Compound & Space group & Functional & Total density of states (TDOS) at E$_F$ [states/eV per atom] \\
\hline
bismuth oxytelluride & I4/mmm & RPBE & 0.023 \\
Ta$_4$C$_3$N & Fmm2 & WC & 0.618 \\